Compound	Space group	System	Theory	Remark	Result
(001)-oriented NiRaSi surface	#62	without spin polarization	r2SCAN	-	E_vac − EF 2.0 eV
hydrogen dissolved in Cu alloyed with 10 ppm Ti at 260 °C	-	-	PBE with harmonic transition-state theory and trapping	-	log10 of the permeability in mol m⁻¹ s⁻¹ Pa^(−1/2) -14.47
LaNi2	P6/mmm	-	r2SCAN	-	magnetic moment per atom 0.0 μB/atom
potassium trichlorostannate	#62	-	DD-RSH-CAM with spin-orbit coupling	-	calculated energy by which the lowest direct gap exceeds the band gap with the DD-RSH-CAM functional 0.17 eV
(100)-oriented tantalum oxynitride surface	#62	-	r2SCAN	-	γ_surf 0.9 J m⁻²
HfTb2N2S2	#64	gap: HSE06, wavelength: 589, thickness: 500	r2SCAN with independent particles and HSE06's gap, where absorption reaches 1 per μm	0.61 eV above the gap	optical absorption edge taken at α = 1 μm⁻¹ 2.74 eV
Cr2Te2BrCl	Pmm2	-	r2SCAN+rVV10	-	calculated band gap 0.0 eV
indium oxyfluoride	#70	-	HSE06	-	calculated band gap 3.1 eV